formula	symmetry	system	functional	remark	maximum PF/τ at 300 K [×10¹⁰ W/(m K² s)]	maximum PF/τ at 600 K [×10¹⁰ W/(m K² s)]	maximum PF/τ at 900 K [×10¹⁰ W/(m K² s)]
CoB	Pnma	electrons	r2SCAN with spin–orbit coupling	The undoped crystal's own electrons and holes change the coefficient by 10 μV/K or more up to 10²⁰ per cm³ at 300 K, up to 10²¹ at 600 K and up to 10²¹ at 900 K, and the second set's often at heavier doping and lower temperature too. Those values, of which some even have their sign reversed, hang on the overlap, and on giving electrons and holes the same relaxation time. r2SCAN can close a real gap. HSE06 gives these bands a gap of 0.11 eV	19	22	21
cyclopentadienylzirconium tribromide	P-1, triclinic	conduction-band electrons	r2SCAN with spin–orbit coupling	The electrons are so heavy that they may hop rather than move in bands, which the calculation assumes	3.4	2.5	1.9
Ba₂ZnSi₂O₇	C2/c, monoclinic	conduction-band electrons	HSE06 with spin–orbit coupling	-	2.7	7.5	13
Ca3TeO6	P21/c	electrons	HSE06 with spin–orbit coupling	-	3.5	14	26